First-principles data

At the PET-MAD-S 1.6 (machine-learned potential) level, AlZn [P-6m2] shows a volume of 15 Å³ per atom.

According to PET-OMat-S (machine-learned potential), AuInSn [F-43m] has a volume of 26 Å³ per atom.